{"formula": "orthorhombic InNa₅O₄", "sg": "Pbca, no. 61", "xc": "r2SCAN", "principal component of the electric field gradient at the indium site [×10²¹ V/m²]": -6.10, "(Vxx − Vyy)/Vzz at the In site": 0.33, "unsigned quadrupole coupling constant (QCC) of In [MHz]": 114, "highest NQR transition frequency for In [MHz]": 18.8}
{"formula": "orthorhombic CuNi₂Hf₂", "sg": "Immm, no. 71", "xc": "r2SCAN", "principal component of the electric field gradient at the hafnium site [×10²¹ V/m²]": -2.44, "(Vxx − Vyy)/Vzz at the Hf site": 0.24, "unsigned quadrupole coupling constant (QCC) of Hf [MHz]": 199, "highest NQR transition frequency for Hf [MHz]": 42.4, "principal component of the electric field gradient at the nickel site [×10²¹ V/m²]": 4.78, "(Vxx − Vyy)/Vzz at the Ni site": 0.38}
{"formula": "AgCr(PO4)2", "sg": "P-1", "xc": "r2SCAN+U", "principal component of the electric field gradient at the silver site [×10²¹ V/m²]": 4.01, "(Vxx − Vyy)/Vzz at the Ag site": 0.77, "principal component of the electric field gradient at the chromium site [×10²¹ V/m²]": 5.41, "(Vxx − Vyy)/Vzz at the Cr site": 0.75, "unsigned quadrupole coupling constant (QCC) of Cr [MHz]": 19.6, "highest NQR transition frequency for Cr [MHz]": 10.7}
{"formula": "Ba2Au7In", "sg": "P-4m2", "xc": "r2SCAN", "principal component of the electric field gradient at the barium site [×10²¹ V/m²]": 3.57, "(Vxx − Vyy)/Vzz at the Ba site": 0.68, "unsigned quadrupole coupling constant (QCC) of Ba [MHz]": 20.4, "highest NQR transition frequency for Ba [MHz]": 10.9, "principal component of the electric field gradient at the indium site [×10²¹ V/m²]": -7.08, "(Vxx − Vyy)/Vzz at the In site": 0.00}
{"formula": "CsHgPaBr6", "sg": "P-31c", "xc": "r2SCAN+rVV10", "principal component of the electric field gradient at the bromine site [×10²¹ V/m²]": 7.91, "(Vxx − Vyy)/Vzz at the Br site": 0.79, "unsigned quadrupole coupling constant (QCC) of Br [MHz]": 59.0, "highest NQR transition frequency for Br [MHz]": 32.4}
{"formula": "hexagonal Sn₅GaMn₆Hf", "sg": "P6̄m2, no. 187", "xc": "r2SCAN", "principal component of the electric field gradient at the hafnium site [×10²¹ V/m²]": 3.54, "(Vxx − Vyy)/Vzz at the Hf site": 0.20, "unsigned quadrupole coupling constant (QCC) of Hf [MHz]": 288, "highest NQR transition frequency for Hf [MHz]": 61.5, "principal component of the electric field gradient at the manganese site [×10²¹ V/m²]": -4.11, "(Vxx − Vyy)/Vzz at the Mn site": 0.57}
{"formula": "tetragonal Fe₄MnTa₅", "sg": "P4/mmm, no. 123", "xc": "r2SCAN", "principal component of the electric field gradient at the manganese site [×10²¹ V/m²]": -0.22, "(Vxx − Vyy)/Vzz at the Mn site": 0.00, "unsigned quadrupole coupling constant (QCC) of Mn [MHz]": 1.79, "highest NQR transition frequency for Mn [MHz]": 0.537}
{"formula": "monoclinic AuRhBa₃", "sg": "P2₁/m, no. 11", "xc": "r2SCAN", "principal component of the electric field gradient at the rhodium site [×10²¹ V/m²]": 3.73, "(Vxx − Vyy)/Vzz at the Rh site": 0.94}
{"formula": "monoclinic C₇H₃ClN₄", "sg": "P2₁/c, no. 14", "xc": "r2SCAN+rVV10", "principal component of the electric field gradient at the chlorine site [×10²¹ V/m²]": 35.1, "(Vxx − Vyy)/Vzz at the Cl site": 0.22, "unsigned quadrupole coupling constant (QCC) of Cl [MHz]": 69.3, "highest NQR transition frequency for Cl [MHz]": 34.9}
{"formula": "rhombohedral SrLiSeCl", "sg": "R3̄m, no. 166", "xc": "r2SCAN+rVV10", "principal component of the electric field gradient at the lithium site [×10²¹ V/m²]": -0.01, "(Vxx − Vyy)/Vzz at the Li site": 0.00, "unsigned quadrupole coupling constant (QCC) of Li [MHz]": 0.0095, "highest NQR transition frequency for Li [MHz]": 0.0048, "principal component of the electric field gradient at the strontium site [×10²¹ V/m²]": 2.34, "(Vxx − Vyy)/Vzz at the Sr site": 0.00}
{"formula": "rhombohedral RhFeCo₂Se₆", "sg": "R3, no. 146", "xc": "r2SCAN", "principal component of the electric field gradient at the iron site [×10²¹ V/m²]": 9.00, "(Vxx − Vyy)/Vzz at the Fe site": 0.00, "principal component of the electric field gradient at the rhodium site [×10²¹ V/m²]": 0.55, "(Vxx − Vyy)/Vzz at the Rh site": 0.00}
{"formula": "Mn3CoB4", "sg": "Pm", "xc": "r2SCAN", "principal component of the electric field gradient at the cobalt site [×10²¹ V/m²]": -4.58, "(Vxx − Vyy)/Vzz at the Co site": 0.49, "unsigned quadrupole coupling constant (QCC) of Co [MHz]": 46.5, "highest NQR transition frequency for Co [MHz]": 9.71}
{"formula": "trigonal AcCaNaCl₆", "sg": "P3̄1c, no. 163", "xc": "r2SCAN+rVV10", "principal component of the electric field gradient at the sodium site [×10²¹ V/m²]": 0.22, "(Vxx − Vyy)/Vzz at the Na site": 0.00, "unsigned quadrupole coupling constant (QCC) of Na [MHz]": 0.549, "highest NQR transition frequency for Na [MHz]": 0.274, "principal component of the electric field gradient at the calcium site [×10²¹ V/m²]": 0.63, "(Vxx − Vyy)/Vzz at the Ca site": 0.00}
{"formula": "CuZn2IrO6", "sg": "P21/c", "xc": "r2SCAN+U", "principal component of the electric field gradient at the copper site [×10²¹ V/m²]": -9.99, "(Vxx − Vyy)/Vzz at the Cu site": 0.07, "unsigned quadrupole coupling constant (QCC) of Cu [MHz]": 53.1, "highest NQR transition frequency for Cu [MHz]": 26.6, "principal component of the electric field gradient at the zinc site [×10²¹ V/m²]": 3.93, "(Vxx − Vyy)/Vzz at the Zn site": 0.91}
{"formula": "orthorhombic IrPrGe", "sg": "Pnma, no. 62", "xc": "r2SCAN", "principal component of the electric field gradient at the germanium site [×10²¹ V/m²]": 4.68, "(Vxx − Vyy)/Vzz at the Ge site": 0.82, "unsigned quadrupole coupling constant (QCC) of Ge [MHz]": 22.2, "highest NQR transition frequency for Ge [MHz]": 3.49}
{"formula": "rhombohedral Rh₃Ca₂As", "sg": "R3̄m, no. 166", "xc": "r2SCAN", "principal component of the electric field gradient at the calcium site [×10²¹ V/m²]": -0.42, "(Vxx − Vyy)/Vzz at the Ca site": 0.00, "unsigned quadrupole coupling constant (QCC) of Ca [MHz]": 0.416, "highest NQR transition frequency for Ca [MHz]": 0.089, "principal component of the electric field gradient at the rhodium site [×10²¹ V/m²]": -5.30, "(Vxx − Vyy)/Vzz at the Rh site": 0.39}